DFT results

Pd5LaAs (space group #123) by r²SCAN -> E_f -0.64 eV per atom
MgZr2 (space group I4/mmm) by r²SCAN -> imaginary part of the dielectric constant due to interband transitions at 3 eV 18, imaginary part of the dielectric constant due to interband transitions at 5 eV 7.8
PtFr2S2 (space group #71) by r²SCAN+rVV10 -> effective mass of electrons 1.20 m₀
SnRhS3 (space group #11) by r²SCAN+rVV10 -> Fermi-level density of states g(EF) in the presence of SOC 0.37 per eV per atom
Zn8Au3La3 (space group #12) by r²SCAN -> volume-normalized absorption cross section of a small nanosphere in water (400–700 nm) 19 μm²/μm³, volume-normalized absorption cross section of a small nanosphere in water (700–1350 nm) 4.5 μm²/μm³
MnAl2I2Br6 (space group C2/m) by HSE -> calculated minimum direct band gap 4.44 eV, calculated band-gap energy (incl. SOC) 4.27 eV
Li3Ca2OsO6 (space group C2/m) by r²SCAN shifted to the HSE06 gap -> direct absorption onset at α = 1 μm⁻¹ 3.03 eV, calculated absorption onset relative to the band gap 0.07 eV, direct absorption onset at α = 10 μm⁻¹ 3.21 eV, coefficient of direct absorption for 589 nm light 0.00 per μm, ideal solar conversion efficiency of a 0.5 micron thick PV cell without phonon-assisted absorption 3.1 %
Ba2CePaSb4 (space group P2/m) by r²SCAN+rVV10 -> per-atom electron population of the occupied Pa(5f) states 1.6, barycentre of the filled part of the Pa 5f band referenced to the valence band edge Ev -1.08 eV, per-atom electron population of the occupied Sb(5s) states 1.6, barycentre of the filled part of the Sb 5s band referenced to the valence band edge Ev -8.52 eV, per-atom electron population of the occupied Sb(5p) states 4.0, barycentre of the filled part of the Sb 5p band referenced to the valence band edge Ev -1.71 eV
Fe2P2O7 (space group C2/m) by r²SCAN+U -> effective mass of electrons 1.50 m₀
V4Cr2Se9 (space group #15) by r²SCAN -> atomic volume 20.1 Å3/atom
CsK2OI (space group P4/mmm) by r²SCAN+rVV10 -> electron effective mass mn* (density of states) 0.38 m₀, conduction-band effective DOS at 300 K 5.8e+18 cm^-3, CB1–CB2 separation 0.33 eV, mh* 1.1 m₀, density of states effective mass of holes 3.9 m₀, 300 K effective density of valence-band states NV 1.9e+20 cm^-3
CuSrCsBr4 (space group #11) by r²SCAN+rVV10 -> calculated bandgap 2.90 eV